Calculated properties

1. KNi2S3 (R-3m): r²SCAN+rVV10 volumetric mass density 3.54 g cm⁻³, formation energy ΔEcp relative to the most competing phases 19 meV per atom, atomisation energy per atom 4.07 eV/atom
2. Mg3Sb2 (P-4m2): BEEF-vdW volumetric mass density 3.46 g cm⁻³; vs expt.: Mg3Sb2 (P-3m1): density 4.088 g/cm³ (298 K)
3. chalcopyrite CuGaSe2 (I-42d): r²SCAN volumetric mass density 5.54 g cm⁻³, formation energy ΔEcp relative to the most competing phases -42 meV per atom, atomisation energy per atom 3.52 eV/atom; vs expt.: density 5.56 g/cm³ (chalcopyrite), cohesive energy 3.456 eV per atom (heat of atomization)
4. Mn2(CO3)(SeO3) (Pc): r²SCAN+U volumetric mass density 4.26 g cm⁻³, formation energy ΔEcp relative to the most competing phases 69 meV per atom
5. Pb3Ga10GeO20 (C2/m): r²SCAN volumetric mass density 6.42 g cm⁻³, formation energy ΔEcp relative to the most competing phases -6 meV per atom, atomisation energy per atom 4.80 eV/atom
6. CdPdCl4 (P-42_1m): r²SCAN+rVV10 volumetric mass density 4.09 g cm⁻³, formation energy ΔEcp relative to the most competing phases 67 meV per atom, atomisation energy per atom 2.84 eV/atom
7. Cs2NaTlF6 (Fm-3m): r²SCAN+rVV10 volumetric mass density 5.70 g cm⁻³, atomisation energy per atom 3.78 eV/atom
8. CsCu2F5 (C2/c): r²SCAN volumetric mass density 4.76 g cm⁻³, formation energy ΔEcp relative to the most competing phases -4 meV per atom, atomisation energy per atom 3.77 eV/atom
9. Tl4Cu3F12 (R-3): r²SCAN volumetric mass density 7.00 g cm⁻³, atomisation energy per atom 3.50 eV/atom
10. Re6Al3As (P4/nmm): r²SCAN volumetric mass density 14.22 g cm⁻³, formation energy ΔEcp relative to the most competing phases 101 meV per atom, atomisation energy per atom 6.10 eV/atom, total density of states (TDOS) at EF 0.55 per eV per atom
11. Cs3Co2H9 (R3m): r²SCAN volumetric mass density 3.77 g cm⁻³, atomisation energy per atom 2.55 eV/atom
12. franklinite (ZnFe2O4): PBE volumetric mass density 5.23 g cm⁻³, formation energy ΔEcp relative to the most competing phases 65 meV per atom, atomisation energy per atom 4.60 eV/atom; vs expt.: density 5.33 g/cm³ (spinel, specific gravity)
13. CsCeCuS3 (Cmcm): PBE volumetric mass density 4.34 g cm⁻³, formation energy ΔEcp relative to the most competing phases -133 meV per atom, atomisation energy per atom 4.39 eV/atom
14. Cs3CuO4 (I-42m): r²SCAN volumetric mass density 4.59 g cm⁻³, formation energy ΔEcp relative to the most competing phases 284 meV per atom, atomisation energy per atom 3.02 eV/atom, total density of states (TDOS) at EF 0.60 per eV per atom
15. Sr2NdZn6 (Imma): r²SCAN volumetric mass density 5.60 g cm⁻³, total density of states (TDOS) at EF 0.782 per eV per atom
16. ordered NiBr0.5Cl1.5 (R-3m): r²SCAN+U volumetric mass density 3.94 g cm⁻³, formation energy ΔEcp relative to the most competing phases 8 meV per atom